At the r2SCAN+rVV10 level, a surface N atom (bonded to 3 Al, and to C of the adsorbate; 0.2 Å above the adsorbate-free surface's top heavy atom) beside intact adsorbed acetylacetone (enol) on clean (10$\bar{1}$0)-oriented AlN surface (θ = 1.08 nm⁻²) (remark: at best metastable, as a reacted form is lower) shows a N-Al bond length (min) of 1.93 Å, a longest N-Al bond distance of 1.98 Å and a bond length between surface N and adsorbate C of 1.46 Å.